We ran HSE06 on interstitial H near the interface of SiO2 on relaxed Si0.25Ge0.75(001) (1.0 Å into the amorphous SiO2 from interface 2, bonded to 1 Ge + 1 Si at charge +1, bonded to 1 Si at charge -1) (remark: one site in one model; a metastable level; this method missed its lab check) and found that its +1/0 trap level above the Si0.25Ge0.75 valence band edge is 0.57 eV, its depth of the (+1/0) level below the Si0.25Ge0.75 conduction band minimum is 0.26 eV, its thermodynamic transition level ε(+1/0) relative to the valence band maximum of amorphous SiO2 is 4.95 eV and its (+1/0) charge transition level below the CBM of amorphous SiO2 is 2.52 eV.